Simulation summary

DFT-PBEsol gives ZnSeF (C2) an E_f of -1.26 eV per atom.
optPBE-vdW gives MgSc3Ru2 (P4/mmm) (remark: doubtful: it includes the strain energy of another functional's geometry) an E_f of -0.48 eV per atom.
mBEEF gives ordered Ba0.5Sr0.5RuTeO6 (C2) (remark: doubtful: it includes the strain energy of another functional's geometry) an E_f of -1.83 eV per atom.
MS-PBEl predicts that Sr3FeSn2O9 (P-3m1) (remark: doubtful: it includes the strain energy of another functional's geometry) has an E_f of -2.04 eV per atom.
N12 predicts that SrLa2SnO6 (P21/c) (remark: doubtful: it includes the strain energy of another functional's geometry) has an E_f of -2.70 eV per atom.
DFT-HSE06 predicts that V4AuSiC2 (P-6m2) (remark: doubtful: it includes the strain energy of another functional's geometry) has an E_f of -0.55 eV per atom.
DFT-PBEsol predicts that YRhNiB2C (I-4m2) has an E_f of -0.64 eV per atom.
PET-OMAD-S (machine-learned potential) predicts that LaAg3Al (I4mm) (remark: doubtful: it relaxed to a cell whose proportions differ from the given one's by over 8%) has an E_f of -0.23 eV per atom.
SevenNet-l3i5 (machine-learned potential) predicts that Cr3Au5 (Cmmm) (remark: not the ground state; doubtful: it relaxed to a cell whose proportions differ from the given one's by over 8%) has an E_f of 0.15 eV per atom.
MS0 gives ordered Mg0.5Zn0.5Se (Pmc21) (remark: doubtful: it includes the strain energy of another functional's geometry) an E_f of -1.03 eV per atom.
DFT-r2SCAN gives Ru2B3C (Fmm2) an E_f of 0.04 eV per atom.
MACE-MPA-0 (machine-learned potential) gives a sheet of GeSb2Te4 (Pbam) (1 layer) (remark: doubtful: it includes the strain energy of another functional's geometry) an E_f of -0.04 eV per atom.
DFT-r2SCAN gives NbNi4 (Imma) an E_f of -0.17 eV per atom.
DFT (LDA) predicts that SrTe (P63/mmc) (remark: doubtful: it includes the strain energy of another functional's geometry) has an E_f of -1.69 eV per atom.
vdW-DF-C09 predicts that Zr2Ti4NbN7 (Immm) (remark: doubtful: it includes the strain energy of another functional's geometry) has an E_f of -2.15 eV per atom.
r2SCAN+D3(BJ)-ATM predicts that orthorhombic CdSnO3 has an E_f of -1.67 eV per atom.
WC gives Cs2K2CdP2 (R-3m) an E_f of -0.44 eV per atom.
r2SCAN+D3(BJ) predicts that PdV2Te6 (C2/m) has an E_f of -0.40 eV per atom.
OFR2 predicts that W3Ir (Pm-3n) has an E_f of -0.01 eV per atom.
DFT-HSE06 gives RhMn3Te8 (R-3m) (remark: doubtful: it includes the strain energy of another functional's geometry) an E_f of -0.36 eV per atom.
DFT-HSE06 gives MoPt2Ge3 (Pmc21) (remark: doubtful: it includes the strain energy of another functional's geometry) an E_f of -0.49 eV per atom.
DFT-PBEsol predicts that SbTeSe (C2/m) has an E_f of -0.12 eV per atom.
DFT-r2SCAN predicts that BaAu3Si (R3m) has an E_f of -0.61 eV per atom.
r2SCAN+D3(BJ) gives InSbS (Cm) an E_f of -0.45 eV per atom.
BLYP predicts that CsSnSb (C2/m) (remark: doubtful: it includes the strain energy of another functional's geometry) has an E_f of -0.34 eV per atom.
DFT-PBEsol predicts that Sr3SSe2 (P-3m1) has an E_f of -2.12 eV per atom.
DFT-HSE06 gives IrPt3Sb8 (R-3) an E_f of -0.58 eV per atom.
DFT-r2SCAN gives MgHfSn2 (R-3m) an E_f of -0.15 eV per atom.
WC predicts that MgHgCd6S4Se4 (Pm) (remark: doubtful: it includes the strain energy of another functional's geometry) has an E_f of -0.65 eV per atom.
DFT-PBEsol predicts that La2S3 (R-3c) has an E_f of -2.13 eV per atom. In experiments on La2S3 (phase not stated), the formation enthalpy is -1230 kJ/mol (298 K).
DFT-PBEsol predicts that CdHgZnSe3 (Cm) has an E_f of -0.47 eV per atom.
DFT-r2SCAN predicts that InGa2Al3P6 (R3) has an E_f of -0.59 eV per atom.